When a complex of a substitutional germanium atom and a substitutional zinc atom in c-silicon (charge +1, spin 3/2, about C3v symmetry, nucleus: Si with 4 Si at 2.35 to 2.36 Å, 3.82 Å from the atom with the most spin, mean of 3 alike) is calculated with DFT-HSE06 (remark: the ground state is unsure; probably depends on the cell's size; sensitive to the k-mesh), the N↑ − N↓ in the atom's Voronoi cell is 0.037 electrons, the p-orbital spin population in the atom's PAW sphere is 0.014 electrons and the integrated d spin density inside the atomic PAW sphere is 0.003 electrons.
When a complex of fluorine substituting for carbon and phosphorus substituting for silicon in 4H-silicon carbide (P6₃mc) (4H polytype, charge +1, spin 1/2, on the hexagonal site of Si and the quasi-cubic site of C, about C1 symmetry, nucleus: Si with 4 C at 1.88 to 1.90 Å, 2.96 Å from the atom with the most spin) is calculated with r2SCAN on HSE06 geometries, the N↑ − N↓ in the atom's Voronoi cell is 0.025 electrons.
When a complex of aluminum substituting for hafnium and interstitial hydrogen in monoclinic hafnium oxide (P2₁/c) (charge -1, spin 1/2, about C1 symmetry, nucleus: Hf with 7 O at 2.05 to 2.36 Å and 1 H at 2.56 Å, with the most spin) is calculated with DD-PBE0 on HSE06 geometries (remark: this charge is never the stable one), the N↑ − N↓ in the atom's Voronoi cell is 0.277 electrons.